Computed values

Task: estimate the ωB97M-V/SMD//B3LYP-D4 with 12 explicit outer waters and a learned potential's vibrations result for the aqueous conversion of [Zr(OH)3(H2O)3]⁺ (octahedral, singlet) to [Zr(OH)3(H2O)4]⁺ (pentagonal bipyramidal, singlet) (balanced by liquid water) (remark: not checked against measurements; unsure by about 10 kJ/mol).
Answer: standard Gibbs free energy change at 25 °C 7.0 kJ/mol